Simulation summary

Task: estimate the r²SCAN+rVV10 result for the fluorine interstitial in cubic Al4Sb3As (P-43m) (an ordered alloy).
Answer: Bader charge of the F atom in charge state +1 -0.91 e and Bader charge of the F atom in charge state -1 -1.00 e

Q: What does HSE06 give for fluorine substituting for oxygen in amorphous gallium zinc oxide with Ga:Zn = 1:5 (at an O site originally bonded to Zn at 1.96 Å, Zn at 2.00 Å, Zn at 2.02 Å, Zn at 2.03 Å) (remark: a learned potential made the glass; not checked against measurements; one site in one model)?
A: The Fermi level, counted upwards from the conduction band minimum, at which the ion takes two electrons and parts into a neutral O vacancy and a distant ion (charge +1) is 0.22 eV.

Q: What does r²SCAN give for amorphous La2Hf2O7 with one added Al atom (charge +3, mean over cells) (remark: not checked against measurements; a learned potential made the glass; a lower path may be missing)?
A: The barrier to diffuse 10 Å from its lowest-energy site is 3.13 eV.

Q: What does optB88-vdW//rev-vdW-DF2 give for the splitting of surface-bound NiCl2 into surface-bound NiCl and Cl on the Al/Ni-terminated (110) face of NiAl already carrying 22.4 adsorbed nickel atoms per square nanometer (0.94 nm² cell) (remark: the same calculation in rev-vdW-DF2 missed its lab check on clean surfaces' barriers; the surface itself rearranges; the layer rearranges into a higher form than its reference, and a lower one may exist; an adsorbed state may be short-lived; the layer rearranges into a lower form than its reference; the saddle has no imaginary mode on a rigid slab; the program warned about an electronic state; the saddle is mainly another motion than the bond's breaking)?
A: The reverse activation energy relative to the separately adsorbed products is 0.63 eV.

Task: estimate the r²SCAN on r²SCAN+rVV10 geometries result for a Cl atom (bonded to 3 Ta of the surface) of the adsorbed product of the step SiH2Cl2 → SiH2Cl* + Cl* on clean Ta(110) (coverage 0.81 per nm²) (remark: the product may have lower forms).
Answer: atoms-in-molecules (AIM) charge on Cl in the ground state -0.72 e, net Bader charge of the core-ionized chlorine atom, core-hole charge included -0.16 e and adsorbate's uptake of Bader electrons in response to core ionisation (overstates the charge transfer) 0.48

Task: estimate the ωB97M-V//r²SCAN+rVV10 result for the etch step *TiF3 + HF(g) → *TiF3-F + H (on 1 OH) (HF splitting its H-F bond; once the site has reacted with 3 HF) on adsorbate-free anatase TiO2(001) (1.28 nm² cell) (remark: not checked against measurements; the surface is metastable, as it has a lower form).
Answer: activation energy from the adsorbed state 0.23 eV, apparent activation barrier relative to the separated reactants -0.42 eV and energy barrier for the back reaction 0.27 eV

Task: estimate the r²SCAN result for the 17 O atoms (those within 4 Å of the defect) at an O vacancy with one H 3.9 Å away (charge -1; as H on metal; the missing O was bonded to 2 In and 1 Ga; the metals nearest to the vacant site are In at 1.6 Å, In at 2.0 Å, In at 2.9 Å, In at 3.5 Å and Ga at 3.5 Å) in amorphous InGaZnO4 of low density (5.24 g/cm³) (remark: not checked against measurements; a learned potential made the glass; metals trap two of the electrons, and in HSE06 such forms are almost never as stable as charge +1; without the cell's charged background, about 0.2 eV higher per unit of positive charge).
Answer: average O 1s XPS binding-energy shift (initial-state approximation, referenced to the same atoms without the defect) -0.19 eV

Q: What does LAK on r²SCAN geometries give for a Zn atom (neighbours O at 1.90, 2.01 and 2.03 Å; H at 1.57 Å; nearest metal Zn at 2.79 Å; 1.57 Å from the defect) at an O vacancy with one H 3.2 Å away (charge -1; as H on metal; the missing O was bonded to 1 In, 1 Ga and 2 Zn; the metals nearest to the vacant site are Ga at 1.5 Å, In at 1.9 Å, Zn at 2.2 Å, In at 3.0 Å and In at 3.6 Å) in amorphous multicomponent oxide with In, Ga and Zn cations in a mole ratio of 2:1:2 (remark: such values missed their lab check; a learned potential made the glass; metals trap two of the electrons, and in HSE06 such forms are almost never as stable as charge +1)?
A: The electric quadrupole interaction constant C_Q(⁶⁷Zn) is 30.0 MHz and the quadrupolar asymmetry parameter ηQ is 0.14.

Q: What does r²SCAN on HSE06 geometries give for a defect pair of substitutional sulfur and the hydrogen interstitial in diamond (C) (charge 0, spin 1/2, about Cs symmetry, nucleus: C with 4 C at 1.53 to 1.56 Å, 3.06 Å from the atom with the most spin, mean of 2 alike) (remark: in a test radical the isotropic part was over 25% off the all-electron value)?
A: The isotropic ¹³C hyperfine coupling constant is 39.1 MHz and the dipolar part of the ¹³C hyperfine interaction, (A∥ − A_iso)/2 is 0.79 MHz.

Q: What does ωB97X-D3(BJ) give for the transition state of the gas-phase ligand exchange TiF4 + In(CH3)3 → Ti(CH3)F3 + In(CH3)2F (singlet path)?
A: The interatomic distance R(In-F) of the incipient bond is 2.18 Å and the Mayer bond index for the forming In-F bond is 0.25.

Task: estimate the TASK on r²SCAN geometries result for InAlP2 (P-4m2) with C on 3.12% of the In sites (3.4×10²⁰ cm⁻³) (ordered alloy, periodic array of neutral dopants, at the undoped r2SCAN lattice, site symmetry m, no spin-orbit coupling) (remark: not checked against measurements; another form is close in energy, and other methods may prefer it).
Answer: doping-induced valence band edge shift (aligned at the host cores) 0.040 eV, Bloch spectral weight of the VB edge 73 %, C character at the top of the valence band 0.3 %, minority-spin VBM minus majority-spin VBM 0.023 eV, doping-induced conduction band edge shift (aligned at the host cores) 0.052 eV and CBM spectral weight 76 %

Task: estimate the r²SCAN-D4//ωB97X-D3(BJ) (ωB97X-V for some structures) result for the gas-phase oxidative addition Ru(cymene) + CH3OH → RuH(cymene)(CH3O) (cymene: p-cymene) (remark: the same calculation in ωB97M-V missed its lab check on activation energies).
Answer: H(TS) − H(separated reactants) at 298 K on the triplet (S = 1) surface -19.3 kJ mol⁻¹

Q: What does rev-vdW-DF2 give for the dissociation of adsorbed NH3 into adsorbed NH2 and H on PF3-precovered Rh(111) (3.0 PF3 per nm²) (1.01 nm² cell)?
A: The d(N–H) at the transition state for the bond being cleaved is 1.44 Å, the absolute value of the transition-state imaginary frequency, frozen slab is 1141 1/cm, the net Bader charge of the adsorbate at the transition state is 0.02 e and the E_ZPE(TS) − E_ZPE(IS) is -0.18 eV.

Q: What does HSE06 on r²SCAN geometries give for an O atom (bonded to 2 Ga and 1 Zn; to 2 Ga and 2 Zn without the defect; 2.71 Å from the defect) at interstitial H (charge -1; as a hydroxyl; nearest metals Ga at 2.5 Å, Ga at 2.5 Å, Ga at 2.7 Å, Ga at 2.9 Å and Zn at 2.9 Å) in amorphous multicomponent oxide with In, Ga and Zn cations in a mole ratio of 1:4:1 (remark: such values missed their lab check; a learned potential made the glass; metals trap two of the electrons, and in HSE06 such forms are almost never as stable as charge +1; includes a lasting rearrangement of the glass)?
A: The C_Q(¹⁷O) is 5.85 MHz.

Task: estimate the ωB97M-V/SMD//B3LYP-D4 result for H3PO4-assisted hydrolysis of the Si–O bond in the SiO2 cluster model Si(OH)3-OSi(OH)2F in aqueous solution (3 further explicit waters, etchant at 1 mol/L, an alternative to the lowest path found, associative path) (remark: this method missed its lab check).
Answer: ΔG‡ at 25 °C (maximum rise in G from the reactants or any prior minimum) 73.0 kJ mol⁻¹

Q: What does ωB97M-V/SMD//B3LYP-D4 give for the second transition state in the aqueous cleavage of the Ti-N bond of TiF3-NH2 (a cluster model of the oxidised surface of a nitride of Ti) by H2O2 (keeping its O-O bond) (3 further explicit waters, etchant at 1 mol/L, a path on which the metal first binds the new group; at this point: 3 H transfers)?
A: The Ti–N(leaving group) Wiberg bond index is 0.33, the partial charge on the central Ti from IAO population analysis is 1.58 e and the intrinsic atomic orbital (IAO) charge of the departing nitrogen is -0.79 e.

Task: estimate the PBEsol ΔSCF on r²SCAN geometries result for a W atom (bonded to 1 H at 1.89 Å, 1 O at 2.33 Å and 6 W at 2.67 to 3.22 Å; bonded to the added H; in the electrode's outer plane) at H on O's site (1.3 Å outside the electrode's outer plane) in a stack of amorphous HfO2 between W(110) electrodes with 6.2 more O per nm² (remark: atoms' shifts narrowly missed their lab check; one small model of the interface; the stack has a lower, rebuilt form).
Answer: Fermi-level-referenced W 4f7/2 binding energy (calibrated with one measured line) 31.15 eV, W 4f XPS chemical shift from the mean line of the electrode interior in the defect-free stack 0.02 eV, initial-state component of the W 4f binding-energy shift, referenced to the average peak position inside the electrode in the defect-free structure 0.16 eV and W 4f CLS, final-state part (ref. electrode interior mean, no defect) -0.14 eV

Task: estimate the B3LYP-D4/C-PCM result for the TS3 structure for aqueous NH2O⁻ cleavage of the Si-Si bond of the silicon cluster model SiH2F-SiH3 (3 further explicit waters, etchant at 1 mol/L, associative path; at this point: Si-Si breaks).
Answer: Si–Si distance to the leaving group 2.988 Å and absolute value of the imaginary frequency 132 1/cm

Task: estimate the PBEsol on HSE06 geometries result for a defect pair of a nitrogen substitutional on oxygen and a silicon substitutional on yttrium in cubic Y2O3 (Ia-3) (charge -1, spin 1/2, on the Y site with 6 O at a mean 2.28 Å, about C1 symmetry, nucleus: Si with 3 O at 1.69 to 1.73 Å and 1 N at 1.74 Å, part of the defect, 3.77 Å from the atom with the most spin) (remark: this charge is never the stable one; the isotropic part lacks core polarization).
Answer: Fermi-contact hyperfine coupling a for silicon-29 -22.7 MHz and b(²⁹Si) (A∥ = a + 2b) -0.72 MHz

Q: What does r²SCAN+rVV10 give for the reaction Ta(NMe2)5 → Ta(NMe2)4* + NMe2* (dissociative adsorption) on clean Pt(111) (1.07 nm² cell) (remark: not checked against measurements; its electronic state is in doubt)?
A: The product energy referenced to the separated reactants is -2.39 eV.

Task: estimate the r²SCAN ΔSCF on r²SCAN+rVV10 geometries result for a C atom (bonded to 3 H and C) of intact adsorbed EtOH on bare, unpassivated (111) Cu2O (coverage 0.81 per nm²) (remark: its lab check passed, but had no case like this; another termination may be more stable; the surface is metastable, as it has a lower form; includes a rearrangement of the slab).
Answer: binding energy Eb of the carbon 1s level with respect to the vacuum level of the surface without adsorbates (calibrated to one measured line) 290.36 eV

Q: What does r²SCAN+rVV10 give for the reaction Ca* + SiF4(g) → [1 Si in Ca's place, with 2 F adsorbed]* + CaF2(g) at a top Ca atom (originally bonded to 5 O) on unpassivated CaO(100) surface (1.37 nm² cell) (remark: not checked against measurements)?
A: The reaction energy for the conversion step is 0.51 eV.

Task: estimate the HSE06 result for a defect pair of a vacant hafnium site and the hydrogen interstitial in m-HfO2 (net spin 1 μB at charge 0 and 0 μB at charge -1) (remark: the host also self-traps holes; from an extrapolated curve; such barriers missed their lab check, and real ones can be far lower).
Answer: classical hole-capture energy barrier from the crossing of the configuration-coordinate curves, initial charge -1 0.03 eV

Task: estimate the HSE06 result for an antimony substitutional on nitrogen in wurtzite AlN (P6_3mc) (charge +3, spin 3/2, about C3v symmetry, nucleus: N with 4 Al at 1.87 to 1.93 Å, 2.93 Å from the atom with the most spin, mean of 3 alike) (remark: the ground state is unsure).
Answer: site-projected net spin of p character (PAW sphere) 0.094 electrons

Task: estimate the PBEsol on HSE06 geometries result for a tungsten substitutional on hafnium in HfZrO4 (Pc) (polar orthorhombic phase, Hf and Zr in alternate (001) planes, charge +1, spin 1/2, about C1 symmetry, nucleus: W with 7 O at 1.93 to 2.21 Å, part of the defect and with the most spin).
Answer: Voronoi spin population of the atom 0.675 electrons

Q: What does transition-state theory with Eckart tunneling on ωB97M-V//ωB97X-D3(BJ) give for the gas-phase protolysis SiCl2I2 + HI → SiClI3 + HCl (remark: this method missed its lab check on rates)?
A: The decadic logarithm of the fraction of reactive collisions in the infinite-pressure limit at 100 °C is -29.3, the decadic logarithm of the fraction of reactive collisions in the infinite-pressure limit at 200 °C is -24.0, the decadic logarithm of the fraction of reactive collisions in the infinite-pressure limit at 300 °C is -20.6 and the decadic logarithm of the fraction of reactive collisions in the infinite-pressure limit at 400 °C is -18.1.

Task: estimate the PBEsol ΔSCF on HSE06 geometries result for an O atom (bonded to 2 Al at 1.85 to 1.94 Å, 1 Hf at 2.29 Å and 1 Zr at 2.34 Å; 2.4 Å from the defect's centre; 0.3 Å into the amorphous Al2O3 from the interface) at an O vacancy (charge 0; at the interface) in a stack of orthorhombic Hf0.5Zr0.5O2(100) slab supported on non-crystalline Al2O3 (remark: atoms' shifts narrowly missed their lab check; one small model of the interface; the alloy is an ordered stand-in).
Answer: O 1s binding energy shift with respect to the same atom without the defect 0.01 eV, O 1s binding-energy shift excluding final-state screening, vs. the same atom with no defect 0.19 eV and ΔEB^final(O 1s), screening term only, vs. the same atom without the defect -0.18 eV

Q: What does rev-vdW-DF2 give for an ordered monolayer of the sulfonic acid C10H5F17O3S (R-SO3H → RSO3* + ½ H2, R = 1H,1H,2H,2H-perfluorodecyl) on pristine (110) face of RuAl (2.28 molecules per nm², 2 per cell) (remark: this kind of calculation missed its lab check; r2SCAN+rVV10's magnetism here may be an artefact)?
A: The height of the monolayer's topmost atom above that of the uncoated surface, excluding hydrogen atoms is 11.4 Å.

Task: estimate the r²SCAN+rVV10 result for a top Al atom (originally bonded to 5 F) carrying 3 SCH3 (the surface has 3 F fewer) on (01-12) surface of α-AlF3 at its pentacoordinate site (1.92 nm² cell) (remark: a state may be metastable).
Answer: Bader charge on Al 2.46 e, net Bader charge of all ligands -2.17 e, distance the Al atom is displaced outwards 1.06 Å, length of the shortest bond between Al and a surface atom 1.82 Å and CN of Al to the surface (remaining bonds, excluding ligands) 2

Q: What does PBEsol at r²SCAN's lattice give for a defect pair of a nitrogen substitutional on oxygen and a silicon-on-hafnium antisite in zircon-type HfSiO4 (charge 0, Cs symmetry) (remark: may depend on the cell's size and k-points)?
A: The ⟨d(Si–O)⟩ over 3 O neighbors of the defect Si is 1.838 Å and the defect bond length d_N-Si (shortest) is 1.768 Å.

Q: What does optB88-vdW on rev-vdW-DF2 geometries give for an ordered monolayer of the sulfonic acid C12H26O3S (R-SO3H → RSO3* + ½ H2, R = dodecyl) on clean Ag(111) (4.63 molecules per nm², 1 per cell) (remark: this kind of calculation missed its lab check; such changes were mostly too negative; noisy by about 0.05 eV)?
A: The change in work function after coating (Δφ) is -1.12 eV.

Q: What does HSE06 on r²SCAN+rVV10 geometries give for rock salt Al0.75Sc0.25N with Be on 8.33% of the cation sites and O on 8.33% of the anion sites (stress-free, one quasi-random Al32Sc12Be4N44O4 cell) (remark: not checked against measurements)?
A: The valence band offset relative to the wurtzite phase (anion-aligned) is 0.93 eV and the conduction-band offset relative to the wurtzite phase, aligned at the anions is -0.69 eV.